Computed values

We ran r²SCAN on Mg3In2S6 in C2/m and found that its r2SCAN-calculated ε_inf is 6.06.
When AlSrGeF in P3m1 is calculated with r²SCAN, the r2SCAN-calculated ε_inf is 9.03.
When CuMgGaTe3 in Cm is calculated with r²SCAN, the r2SCAN-calculated ε_inf is 8.78.
We ran r²SCAN on CdMg2Se3 in Cc and found that its r2SCAN-calculated ε_inf is 4.83.
We ran r²SCAN on Zn4MgS5 in P3m1 and found that its r2SCAN-calculated ε_inf is 5.03.
When silver(I) orthoborate (Ag3BO3) in R-3c is calculated with r²SCAN, the r2SCAN-calculated ε_inf is 5.13.
When delafossite AgAlO2 in R-3m is calculated with r²SCAN, the r2SCAN-calculated ε_inf is 5.31.
We ran r²SCAN on InMg2CuSe4 in Cm and found that its r2SCAN-calculated ε_inf is 7.46.
We ran r²SCAN on zincite (zinc monoxide) and found that its r2SCAN-calculated ε_inf is 4.37. As measured, it has an electronic permittivity of 3.75 (wurtzite).
We ran r²SCAN on SrNb2O6 in P21/c and found that its r2SCAN-calculated ε_inf is 4.71.
When chalcopyrite zinc tin diarsenide in I-42d is calculated with r²SCAN, the r2SCAN-calculated ε_inf is 13.98. Experimentally, it has an electronic permittivity of 13 (in the basal plane).
When Ca3La2Ge3O12 in Ia-3d is calculated with r²SCAN, the r2SCAN-calculated ε_inf is 3.48.